DFT results

r2SCAN gives orthorhombic Sc₃InO₂ in Pmmn an E_form of -2.3 eV/atom.

r2SCAN gives triclinic SnV₂O₄ in P1 an E_form of -2.2 eV/atom.

r2SCAN predicts that tetragonal AlGeAsO₆ in P4₂nm has an E_form of -2.1 eV/atom.

r2SCAN gives tetragonal WMnIr₂ in P4/mmm an E_form of -0.4 eV/atom.

PBEsol predicts that tetragonal Hf₂Ni₂Sn in P4₂/mnm has an E_form of -0.6 eV/atom.

r2SCAN+D4 predicts that monoclinic Zr₂N₂Te in P2₁/m has an E_form of -1.7 eV/atom.

HSE06 gives triclinic Li₁₂Mo₅PoO₂₄ in P1 an E_form of -2.0 eV/atom.

r2SCAN gives hexagonal Nb₁₂N₁₃ in P6₃/m an E_form of -1.3 eV/atom.